DFT results

Calculations on Mg on Si's site next to interstitial Li in α-quartz SiO2 (space group P3221) (net spin 1 μB at charge +2 and 2 μB at charge +1, in a metastable form at charge +1) with r2SCAN meta-GGA (remark: it has rearranged away from the named sites; the same atoms are lower as another defect; a lower electronic state was found; one vibration describes it poorly; one charge would lose its carrier to a band; from an extrapolated curve; such values missed their lab check) yield a mean number of phonons emitted (Huang–Rhys factor) on relaxing in charge state +2 from the charge +1 geometry of 61. With DD-r²SCAN, we obtain for the H-F pair (H_i–F_O) in wurtzite zinc oxide (total magnetization (μB): 1 for q = +1, 0 for q = 0) (remark: one charge is never the lowest (negative U); the pair isn't bound at some charges; one vibration describes it poorly; such values missed their lab check) a mean number of phonons emitted (Huang–Rhys factor) on relaxing in charge state +1 from the charge 0 geometry of 48, an effective phonon energy ħΩ in charge state +1, along the +1/0 configuration coordinate of 25 meV, a mean number of phonons emitted (Huang–Rhys factor) on relaxing in charge state 0 from the charge +1 geometry of 63 and an effective phonon energy ħΩ in charge state 0, along the +1/0 configuration coordinate of 20 meV. With HISS, we obtain for the vacancy-Mg pair (VIn–MgIn) in bixbyite indium oxide (on In bonded to 6 O at 2.18 Å on average and In bonded to 6 O at 2.19 Å on average, magnetization 0 μB per cell at charge -2 and 1 μB per cell at charge -3, not the lowest-energy form at charge -2) (remark: one charge is never the lowest (negative U); a lower electronic state was found; the pair isn't bound at some charges; one vibration describes it poorly; from an extrapolated curve; such values missed their lab check) a mean number of phonons emitted (Huang–Rhys factor) on relaxing in charge state -3 from the charge -2 geometry of 130. With HISS, we obtain for the vacancy-Al pair (VO–AlGa) in β-gallium oxide (CN(O site) = 3 Ga at 1.91 Å on average, CN(Ga site) = 6 O at 2.00 Å on average, total moment 0 μ_B in the +2 charge state and 1 μ_B in the +1 charge state, using the metastable structure of the +2 charge state) (remark: one charge is never the lowest (negative U); the pair isn't bound at some charges; one vibration describes it poorly; from an extrapolated curve; such values missed their lab check) a mean number of phonons emitted (Huang–Rhys factor) on relaxing in charge state +1 from the charge +2 geometry of 82.